With r2SCAN ΔSCF on r2SCAN+rVV10 geometries, we obtain for a C atom (bonded to H, 2 C and Y; one of 12 alike) of intact adsorbed Y(EtCp)3 on OH-terminated α-cristobalite SiO<sub>2</sub>(101) bearing 4.9 single Si–OH groups per square nanometer (adsorbate coverage of 0.61 per nm²) (remark: not checked against measurements) a core-level C 1s binding-energy shift (relative to C bonded to H, 2 C and Y in gaseous Y(EtCp)3, a mean over 12 such atoms) of -0.41 eV, an initial-state part of the C 1s shift (relative to C bonded to H, 2 C and Y in gaseous Y(EtCp)3, a mean over 12 such atoms) of 0.14 eV and a final-state (screening) part of the C 1s shift (relative to C bonded to H, 2 C and Y in gaseous Y(EtCp)3, a mean over 12 such atoms) of -0.55 eV.